ωB97M-V//ωB97X-D3(BJ) predicts that the reaction SnCl2(NH2)⁺(g) → SnCl(NH2)⁺(g) + Cl(g) (remark: not checked against measurements) has a dissociation energy D_0 of 2.97 eV.
ωB97M-V//ωB97X-D3(BJ) predicts that the gas-phase reaction PbH4⁻ → PbH3⁻ + H (remark: not checked against measurements; the ion is at best metastable) has a dissociation energy D_0 of 0.56 eV.
ωB97M-V//ωB97X-D3(BJ) predicts that the reaction MoCl2I⁺(g) → MoClI(g) + Cl⁺(g) (remark: not checked against measurements) has a dissociation energy D_0 of 8.02 eV.
ωB97M-V//ωB97X-D3(BJ) predicts that the gas-phase dissociation Pd(CO)3⁺ → Pd(CO)2⁺ + CO (remark: not checked against measurements; far from the other functionals) has a dissociation energy D_0 of 0.69 eV.
ωB97M-V//ωB97X-D3(BJ) predicts that the gas-phase fragmentation of the rearranged CHBrI2⁺ cation to CBrI2⁺ and atomic hydrogen (remark: not checked against measurements) has a dissociation energy D_0 of 2.37 eV.
ωB97M-V//ωB97X-D3(BJ) predicts that the gas-phase dissociation Mo(CF3)F5⁺ (rearranged) → Mo(CF3)F4⁺ (rearranged) + F (remark: not checked against measurements) has a dissociation energy D_0 of 4.23 eV.
ωB97M-V//ωB97X-D3(BJ) predicts that the gas-phase fragmentation of the rearranged CFBrI2⁺ cation to CFBrI⁺ and atomic iodine (remark: not checked against measurements) has a dissociation energy D_0 of 0.26 eV.
ωB97M-V//ωB97X-D3(BJ) gives the unimolecular gas-phase decomposition of the rearranged CH2FO monocation to HCOF + H⁺ (parent molecule: fluoromethoxy radical) (remark: not checked against measurements) a dissociation energy D_0 of 6.72 eV.